Calculated properties

face-centered cubic silver (at 4.5 GPa) was studied in SCC-DFTB (tight binding), where its N(E) within ~0.2 eV of E$_{F}$ equals 0.326 states/eV per atom and its mean Fermi velocity ⟨v$_{F}$⟩ equals 11.88 10⁵ m/s.